DFT results

## Rh₃Pt₄ (space group Immm), at p = 8 GPa
DFT-r2SCAN results
volume per atom: 14.3 A^3/atom

## Bi₄Sc₄Se₈TeS₃ (space group Pm), lattice parameters set to Bi₄As₄Se₈TeS₃ values
r2SCAN+D3(BJ) results
remark: doubtful
electron band mass: 1.14 m₀